r2SCAN+rVV10 gives an O vacancy near the Si(001)/SiO2 boundary (model no. 2) (1.4 Å into the Si from interface 1, total charge 0, reaction: Si-Si + H2S → Si-SH + H-Si) (remark: one path at one site in one model; may include a change elsewhere in the stack; not checked against measurements) an IS energy referenced to the separated reactants, neutral site and gas-phase H2S of 0.49 eV, an energy of the transition state with respect to the neutral site plus free H2S of 1.59 eV and a ΔEFS vs. neutral site + H2S(g) of -0.04 eV.